Y2Ni2In in Immm by PET-OMat-S (machine-learned potential) (remark: without LO-TO splitting) -> highest optical phonon frequency at Γ 208 cm^-1
hexagonal tungsten silicide, [1-100] axis strained uniaxially by +0.5% by optB88-vdW -> computed band-gap energy 0.00 eV; vs experiment: WSi2 (hexagonal, P6222): band gap = 0.4 eV (film, from temperature dependence of resistivity, resistivity versus temperature)